optB88-vdW//rev-vdW-DF2 predicts that Si2H6* + F* → SiH3SiH2* + HF* on Mo(110) predosed to 7.1 F per nm² (simulation cell of 1.12 nm² in the surface plane) (remark: not checked against measurements; the layer rearranges into a higher form than its reference, and a lower one may exist; an adsorbate has partly split; an adsorbed state may be short-lived; it may split as it lands) has a reaction energy E_rxn, non-interacting separate adsorbates of 0.12 eV. ωB97M-V//r²SCAN+rVV10 gives AlMe3 adsorbed on fluorinated wurtzite ZnO(10-10), with 11.9 F per nm² (coverage 0.75 per nm², intact) (remark: not checked against measurements; counts from the monomer, though the vapour can be largely dimers; the surface is metastable, as it has a lower form; a bond of the surface opens) an adsorption energy, defined as E(adsorbate/surface) − E(surface) − E(free adsorbate) of -1.55 eV. B3LYP-D4/C-PCM gives the transition state in the aqueous cleavage of the Hf-N bond of Hf(NH2)3-NHHf(NH2)3 (a cluster model of a nitrogen-rich nitride of Hf) by water (3 further explicit waters, in pure water, hydrolysis; at this point: Hf-N breaks) an interatomic distance r(Hf-N) for the bond to the departing group of 3.585 Å and a magnitude of the unstable-mode frequency of 65 1/cm. B2GP-PLYP-D3(BJ)//ωB97X-D3(BJ) gives gaseous AsHMe (name: hydrido(methyl)arsenic) (remark: not checked against measurements) a vertical IP of 8.56 eV, a vertical electron affinity (VEA) of 0.76 eV, an adiabatic electron affinity of 0.83 eV and a vertical electron detachment energy of the anion of 0.83 eV.